Computed values

With ωB97X-D3(BJ), we obtain for the gas-phase protolysis Cu(iPr-amd) + HN(CH3)2 → Cu(N(CH3)2) + HiPr-amd (HiPr-amd: N,N'-diisopropylacetamidine, iPr-amd: N,N'-diisopropylacetamidinate) a Cu-N distance (new bond in the first product) of 1.83 Å, a Cu-N Mayer bond order (new bond in the first product) of 0.94, a Hirshfeld charge on the Cu in the first product of 0.36 e, a H-N distance (new bond in the second product) of 1.01 Å and a H-N Mayer bond order (new bond in the second product) of 0.98.